{"compound": "Cs₄Na₄Po₃Te", "space_group": "I4mm", "method": "PET-MAD-S 1.6 (machine-learned potential)", "formation enthalpy [eV per atom]": -1.15}
{"compound": "InGa₂N₂As", "space_group": "Imm2", "system": "-1.5% biaxial strain in the (001) plane", "method": "MS-PBEl", "mean atomic volume [Å³ per atom]": 16.1}
{"compound": "InGaPSb", "space_group": "P3m1", "system": "+6.75% shear strain between [0001] and [1-100]", "method": "PBEsol", "remark": "doubtful: the gap is so narrow that the bands may be crossed or inverted", "calculated band gap [eV]": 0.02}
{"compound": "SrMg2Pt", "space_group": "R3m", "method": "PBEsol", "density of states N(E) averaged over approximately E_F ± 0.2 eV [states/eV per atom]": 0.551, "average Fermi velocity [10⁵ m/s]": 5.825, "modulus of rigidity (Hill average) [GPa]": 16.05, "isotropic Young's modulus in the Voigt–Reuss–Hill (VRH) scheme [GPa]": 42.62, "elastic stiffness coefficient c11 [GPa]": 79.49, "elastic stiffness coefficient c12 [GPa]": 47.22}
{"compound": "hafnium disulphide", "space_group": "R-3m", "system": "-0.5% uniaxial strain along [0001]", "method": "HSE06+D3", "mean atomic volume [Å³ per atom]": 23.1}
{"compound": "titanium molybdenum nitride (Ti₂Mo₂N₃)", "space_group": "C2/m", "method": "SOGGA", "mean atomic volume [Å³ per atom]": 10.5}
{"compound": "VNiAs", "space_group": "P-62m", "method": "r²SCAN", "remark": "doubtful: the average over energy may be far from the value at the Fermi level itself, and can even change the other way", "density of states N(E) averaged over approximately E_F ± 0.2 eV [states/eV per atom]": 0.902}
{"compound": "potassium niobium ruthenium oxide (K₂NbRuO₆)", "space_group": "P4/mmm", "method": "HSE06", "maximum atom-resolved spin moment [Bohr magnetons]": 1.749}
{"compound": "La₂TeH₄", "space_group": "R-3m", "method": "r²SCAN", "elastic stiffness coefficient c13 [GPa]": 27.73, "elastic stiffness coefficient c33 [GPa]": 129.3, "elastic stiffness coefficient c44 [GPa]": 31.62, "isotropic Poisson ratio (VRH)": 0.235, "speed of sound (longitudinal, polycrystalline) [km s⁻¹]": 4.573, "shear sound speed (polycrystalline) [km s⁻¹]": 2.691}
{"compound": "strontium palladium oxide (SrPdO₃)", "space_group": "Cmcm", "method": "SevenNet-0+D3(BJ) (machine-learned potential)", "remark": "doubtful: it relaxed to a cell whose proportions differ from the given one's by over 8%", "bulk modulus [GPa]": 128}
{"compound": "cubic boron nitride", "system": "-1.5% uniaxial strain along [111]", "method": "PBEsol", "ΔE vs. the undeformed cell [meV per atom]": 4.306, "uniaxial stress σ (positive in tension) [GPa]": -15.38}
{"compound": "Cd7S3Te4", "space_group": "Imm2", "method": "PBEsol", "bulk modulus [GPa]": 47}